Calculated properties

Al1 B4 N5 (I-4m2, #119) | r²SCAN | min. optical phonon freq. at Γ (imag. as negative) 256.9 cm^-1 | mean high-frequency relative permittivity 4.535 | isotropically averaged refractive index n(λ → ∞) 2.130 | birefringence (n_e − n_o) 0.004
hafnium monosilicide (F-43m, #216) | r²SCAN+SOC | formation enthalpy 0.5 eV/atom [observed: HfSi (Pnma): formation enthalpy = -142 kJ/mol, or -0.737 eV/atom (298 K)]
Ba3MgO4 (R-3c) | GGA-PBEsol | mean atomic volume 18 Å^3/atom
Li1 O2 Ta1 (P6_3/mmc, #194) | r²SCAN | hole conductivity effective mass (directional harmonic mean) 0.666 mₑ
Fe2 Sn1 Zr2 (Cmmm, #65) | MACE-MPA-0 (machine-learned potential) (remark: without LO-TO splitting) | maximum zone-center phonon frequency (no LO-TO splitting) 192 cm^-1
Ag3 Na1 Se4 Zr1 (P-43m, #215), (111)-plane biaxial strain: -2% | HSE | calculated VBM–CBM gap 2.1 eV
Pb1 Sr3 Te4 (Pmmm, #47) | GGA-PBEsol | electron effective mass m* 0.16 mₑ
Mg1 O8 S2 Sr1 (R-3, #148) | r²SCAN+D4 | calculated smallest direct gap 7.207 eV